[HSE06] 3C-SiC (F-43m), O on C's site next to a vacancy of Si, 3C polytype, charge -1, spin 1/2, about Cs symmetry, nucleus: C with 4 Si at 1.88 to 1.91 Å, 2.94 Å from the atom with the most spin, mean of 2 alike: carbon-13 contact hyperfine coupling = 17.1 MHz, dipolar ¹³C hyperfine coupling constant T (A∥ = a_iso + 2T) = 3.85 MHz, spin density integrated over the atom's Voronoi cell = 0.035 electrons, net s-electron spin within the atom's projector augmented-wave sphere = 0.003 electrons, p contribution to the site's PAW-sphere spin magnetisation = 0.019 electrons